{"compound": "reaction H2* → 2 H* on Al-terminated RuAl(100) precovered with 14.9 F per nm²", "system": "cell cross-section 1.07 nm^2", "method": "r²SCAN+rVV10//rev-vdW-DF2", "remark": "the same calculation in rev-vdW-DF2 missed its lab check on clean surfaces' barriers; the surface itself rearranges", "intrinsic activation energy of the surface step, from the adsorbed reactant [eV]": 1.55, "activation barrier for the back reaction starting from separately adsorbed products [eV]": 2.49, "transition-state energy relative to the gas-phase reactant [eV]": 1.49, "transition-state destabilization relative to the clean surface, both energies referenced to the gas (positive = less stable) [eV]": 0.69}
{"compound": "HfO2 (Pca2₁) doped with Ti at 6.25% of the cation sublattice", "system": "ε_biax = +1%, (111) film, one Hf30Ti2O64 SQS, monodomain, axes: 1 long, 3 along P (P = 0 in fluorite)", "method": "DFT (PBEsol)", "remark": "not checked against measurements", "d33,eff of a clamped film along the film normal [pm/V]": -1.19}